{"compound": "Zr15VO32", "space_group": "P1", "method": "r2SCAN+DMFT on the frontier bands at 600 K, paramagnetic", "gap of the paramagnet by DMFT on the frontier bands [eV]": 2.69, "lasting local moment by DMFT on the frontier bands [μB]": 1}
{"compound": "AlVO3", "space_group": "R-3", "method": "r2SCAN+DMFT on the frontier bands at 600 K, paramagnetic", "gap of the paramagnet by DMFT on the frontier bands [eV]": 2.76, "lasting local moment by DMFT on the frontier bands [μB]": 2}